DFT results

HfMoCN [P3m1]
functional: PET-OMat-S (machine-learned potential)
lowest ω_opt(Γ) (< 0 if imaginary): 151.4 cm⁻¹

cubic La2O3 [Ia-3], +2.4% biaxial strain in (111), no Poisson relaxation
functional: r²SCAN
lowest ω_opt(Γ) (< 0 if imaginary): 78.61 cm⁻¹
orientationally averaged electronic relative permittivity εr,∞: 3.945
long-wavelength refractive index n∞ averaged over polarisation directions: 1.986
optical anisotropy Δn (ne − no): 0.010
lab value: unstrained La2O3 (P-3m1): electronic permittivity = 4 (from refractive index squared); unstrained La2O3 (phase not stated): refractive index = 1.88 (at 525 nm, approximate, for 500-550 nm)

W2MoSe9 [Cmmm]
functional: PET-MAD-S 1.6 (machine-learned potential)
lowest ω_opt(Γ) (< 0 if imaginary): -79.93 cm⁻¹

ZnTe [P6422], (0001) plane strained biaxially by +1.5%
functional: MACE-MPA-0 (machine-learned potential)
lowest ω_opt(Γ) (< 0 if imaginary): 45.37 cm⁻¹